Computed values

formula, symmetry, case, functional, remark, result
IrCo5, P-62m, +3.6% shear strain between [1-100] and [0001], optB88-vdW+SOC, -, "density of states within about 0.2 eV of the Fermi level 1.323 states/eV per atom; largest spin moment on one atom 1.569 μB; largest orbital moment on one atom, in size 0.092 μB"
Fe₃Sn, "P6₃/mmc, no. 194", "+1% biaxial strain in the (10-10) plane, other dimensions held", DFT (PBEsol), -, mean distance to the nearest neighbour 2.502 Å; shortest distance from Fe to its first shell of neighbours 2.441 Å; longest distance from Fe to its first shell of neighbours 2.957 Å
HfMnPt₂, "P4/mmm, no. 123", -, PET-OMat-S (machine-learned potential), -, shear modulus (Hill average) 80.29 GPa; Young's modulus (Hill average) 204.2 GPa; elastic constant C11 202.4 GPa; elastic constant C12 93.00 GPa; elastic constant C13 122.8 GPa; elastic constant C33 297.9 GPa
FeGaI₆, "Cm, no. 8", at 1 GPa, HSE06+D3, -, lattice constant a 13.19 Å; lattice constant b 7.997 Å; lattice constant c 7.342 Å; density 4.510 g/cm³; mean distance to the nearest neighbour 2.517 Å; shortest distance from Ga to its first shell of neighbours 2.484 Å
S₄Te₂Ti₂V, "P3m1, no. 156", -, r2SCAN+D3(BJ), -, magnetic moment 0.12 μB/atom
Fe₂GeMn₂Sc₄Si₃, "Pm, no. 6", -1.5% biaxial strain in the (010) plane, HSE12, -, theoretical band gap 0.00 eV
In3Te, Imm2, -, DFT (r2SCAN), -, density of states within about 0.2 eV of the Fermi level 0.340 states/eV per atom; mean Fermi velocity 9.042 10⁵ m/s
Hf₂Mo₃N₆Zr, "P6̄2m, no. 189", -, DFT (LDA), -, volume 10.6 Å³/atom
S₂Se₂Te₂W₃, "P3m1, no. 156", -, HSE06+D3(BJ), -, volume 20.0 Å³/atom
C₄H₅N₃Se₅, "P1̄, no. 2", -, DFT (LDA), doubtful: it includes the strain energy of another functional's geometry, formation energy 0.09 eV/atom
MnPbSc, "P4/nmm, no. 129", -, DFT (PBEsol), -, volume 19.7 Å³/atom
PtRh₂Sc₃, "P4/mmm, no. 123", -3% biaxial strain in the (001) plane, v2-sregTM, "doubtful: the k-mesh, or the interpolation on it, may be too coarse", density of states within about 0.2 eV of the Fermi level 0.401 states/eV per atom